Calculated properties

Task: estimate the ωB97M-V//ωB97X-D3(BJ) result for gaseous GeCl2(Me-amd) (name: dichloro(N,N'-dimethylacetamidinato)germanium) (remark: not checked against measurements).
Answer: adiabatic electron affinity (anion optimises to a rearranged structure) 3.08 eV

Task: estimate the B2GP-PLYP-D3(BJ)//ωB97X-D3(BJ) result for gaseous SnMe3(CH2Ph) (name: (benzyl)trimethyltin) (remark: not checked against measurements; the ion is at best metastable).
Answer: EA (adiabatic) -0.42 eV and vertical electron detachment energy of the anion 0.72 eV

Q: What does ωB97M-V//ωB97X-D3(BJ) give for gaseous ZrF3(PH3) (name: trifluoro(phosphine)zirconium) (remark: not checked against measurements; a ground state's spin is unsure)?
A: The EA (adiabatic) is 0.58 eV.

Q: What does r2SCAN-D4//ωB97X-D3(BJ) give for gaseous Ta(NH2)4 (name: tetraamidotantalum) (remark: not checked against measurements; the ion is at best metastable)?
A: The EA (adiabatic) is -0.31 eV and the vertical electron detachment energy of the anion is 0.37 eV.

Q: What does r2SCAN-D4//ωB97X-D3(BJ) give for gaseous HfF4(thf) (name: tetrafluoro(tetrahydrofuran)hafnium) (remark: not checked against measurements; the ion is at best metastable; a dipole-bound anion wouldn't show in this basis)?
A: The EA (adiabatic) is -0.38 eV.

Task: estimate the PBE0-D3(BJ)//ωB97X-D3(BJ) result for gaseous HfEt (name: ethylhafnium) (remark: not checked against measurements; more diffuse functions might bind the anion more; the ion is at best metastable).
Answer: EA (adiabatic) 0.19 eV and vertical electron detachment energy of the anion 0.23 eV

Task: estimate the CCSD(T)//ωB97X-D3(BJ) result for gaseous Zr(NMe2)(OH)2 (name: (dimethylamido)dihydroxozirconium) (remark: not checked against measurements; more diffuse functions might bind the anion more).
Answer: EA (adiabatic) 0.37 eV and vertical electron detachment energy of the anion 0.40 eV

Task: estimate the ωB97M-V//ωB97X-D3(BJ) result for gaseous BCl(NHtBu) (name: (tert-butylamido)chloroboron) (remark: not checked against measurements).
Answer: EA (adiabatic) 0.76 eV

Task: estimate the ωB97M-V//ωB97X-D3(BJ) result for gaseous AuI2 (name: gold diiodide) (remark: not checked against measurements; includes a large, rough spin-orbit shift).
Answer: EA (adiabatic) 4.25 eV

Q: What does PBE0-D3(BJ)//ωB97X-D3(BJ) give for gaseous S(OH)2 (name: dihydroxosulfur) (remark: not checked against measurements; the ion is at best metastable)?
A: The EA (adiabatic) is 0.08 eV and the vertical electron detachment energy of the anion is 2.44 eV.

Q: What does B2GP-PLYP-D3(BJ)//ωB97X-D3(BJ) give for gaseous AlH3(OMe2) (name: (dimethyl ether)trihydridoaluminium) (remark: not checked against measurements; the ion is at best metastable; a dipole-bound anion wouldn't show in this basis)?
A: The adiabatic electron affinity for forming the anion as weakly bound fragments is -0.53 eV.

Task: estimate the ωB97M-V//ωB97X-D3(BJ) result for gaseous SiHF(NsBu2) (name: (di-sec-butylamido)fluorohydridosilicon) (remark: not checked against measurements).
Answer: EA (adiabatic) 1.55 eV

Task: estimate the r2SCAN-D4//ωB97X-D3(BJ) result for gaseous Rh(MeCp)(C2H4)2 (name: bis(ethylene)(methylcyclopentadienyl)rhodium) (remark: not checked against measurements; the ion is at best metastable).
Answer: EA (adiabatic) -0.06 eV and vertical electron detachment energy of the anion 0.46 eV

Task: estimate the PBE0-D3(BJ)//ωB97X-D3(BJ) result for gaseous In(OMe) (name: methoxoindium) (remark: not checked against measurements; more diffuse functions might bind the anion more).
Answer: EA (adiabatic) 0.22 eV and vertical electron detachment energy of the anion 0.27 eV

Q: What does r2SCAN-D4//ωB97X-D3(BJ) give for gaseous GaH2(NMe2) (name: (dimethylamido)dihydridogallium) (remark: not checked against measurements; the ion is at best metastable)?
A: The EA (adiabatic) is 0.12 eV and the vertical electron detachment energy of the anion is 0.80 eV.

Q: What does ωB97M-V//ωB97X-D3(BJ) give for gaseous CH2NCH2 (remark: not checked against measurements)?
A: The EA (adiabatic) is 0.57 eV.

Q: What does CCSD(T)//ωB97X-D3(BJ) give for gaseous Al(NCO) (name: (isocyanato)aluminium) (remark: not checked against measurements; more diffuse functions might bind the anion more)?
A: The EA (adiabatic) is 0.26 eV and the vertical electron detachment energy of the anion is 0.34 eV.

Task: estimate the ωB97M-V//ωB97X-D3(BJ) result for gaseous WO(NEtMe)2 (name: bis(ethylmethylamido)oxotungsten) (remark: not checked against measurements).
Answer: EA (adiabatic) 0.33 eV

Q: What does r2SCAN-D4//ωB97X-D3(BJ) give for gaseous Fe(C4H6) (name: (butadiene)iron) (remark: not checked against measurements; a ground state's spin is unsure)?
A: The EA (adiabatic) is 0.53 eV and the vertical electron detachment energy of the anion is 0.65 eV.

Q: What does PBE0-D3(BJ)//ωB97X-D3(BJ) give for gaseous As(OEt)3 (name: triethoxyarsine) (remark: not checked against measurements; the ion is at best metastable)?
A: The EA (adiabatic) is -0.17 eV and the vertical electron detachment energy of the anion is 1.87 eV.

Q: What does B2GP-PLYP-D3(BJ)//ωB97X-D3(BJ) give for gaseous Ru(MeCp)H (name: hydrido(methylcyclopentadienyl)ruthenium) (remark: not checked against measurements; a ground state's spin is unsure)?
A: The EA (adiabatic) is 0.46 eV and the vertical electron detachment energy of the anion is 0.71 eV.

Q: What does B2GP-PLYP-D3(BJ)//ωB97X-D3(BJ) give for gaseous AsH2(NMe2) (name: (dimethylamino)arsine) (remark: not checked against measurements; the ion is at best metastable)?
A: The EA (adiabatic) is -0.75 eV and the vertical electron detachment energy of the anion is 0.33 eV.

Q: What does ωB97M-V//ωB97X-D3(BJ) give for gaseous SiHCl2SiCl2 (remark: not checked against measurements)?
A: The EA (adiabatic) is 3.08 eV.

Task: estimate the ωB97M-V//ωB97X-D3(BJ) result for gaseous NH2CH2CH2NH (remark: not checked against measurements).
Answer: EA (adiabatic) 0.79 eV

Q: What does B2GP-PLYP-D3(BJ)//ωB97X-D3(BJ) give for gaseous CF3CH2OCF2CHF2 (name: 1,1,2,2-tetrafluoroethyl 2,2,2-trifluoroethyl ether) (remark: not checked against measurements)?
A: The adiabatic electron affinity for forming the anion as weakly bound fragments is 0.92 eV and the vertical electron detachment energy of the weakly bound anionic fragment complex is 5.51 eV.

Q: What does ωB97M-V//ωB97X-D3(BJ) give for gaseous MoCl(NMe2) (name: chloro(dimethylamido)molybdenum) (remark: not checked against measurements; a ground state's spin is unsure)?
A: The EA (adiabatic) is 1.07 eV and the vertical electron detachment energy of the anion is 1.42 eV.

Q: What does B2GP-PLYP-D3(BJ)//ωB97X-D3(BJ) give for gaseous CoBr(CO)3 (name: bromotricarbonylcobalt) (remark: not checked against measurements; a ground state's spin is unsure; spin-contaminated)?
A: The EA (adiabatic) is 1.70 eV.

Task: estimate the ωB97M-V//ωB97X-D3(BJ) result for gaseous TaCl3(OCH2CF3) (name: trichloro(2,2,2-trifluoroethoxo)tantalum) (remark: not checked against measurements; spin-contaminated).
Answer: EA (adiabatic) 1.93 eV

Task: estimate the B2GP-PLYP-D3(BJ)//ωB97X-D3(BJ) result for gaseous Si(NH2) (name: amidosilicon) (remark: not checked against measurements; a ground state's spin is unsure; the ion is at best metastable).
Answer: EA (adiabatic) -0.05 eV and vertical electron detachment energy of the anion 0.22 eV

Task: estimate the r2SCAN-D4//ωB97X-D3(BJ) result for gaseous TiCpF (name: (cyclopentadienyl)fluorotitanium) (remark: not checked against measurements; a ground state's spin is unsure).
Answer: EA (adiabatic) 0.56 eV and vertical electron detachment energy of the anion 0.58 eV

Q: What does CCSD(T)//ωB97X-D3(BJ) give for gaseous Ni(CO)4 (name: tetracarbonylnickel) (remark: not checked against measurements; the ion is at best metastable)?
A: The EA (adiabatic) is -0.13 eV and the vertical electron detachment energy of the anion is 0.67 eV.

Q: What does PBE0-D3(BJ)//ωB97X-D3(BJ) give for gaseous TiCp(OH)2 (name: (cyclopentadienyl)dihydroxotitanium) (remark: not checked against measurements; a ground state's spin is unsure)?
A: The EA (adiabatic) is 0.00 eV and the vertical electron detachment energy of the anion is 0.62 eV.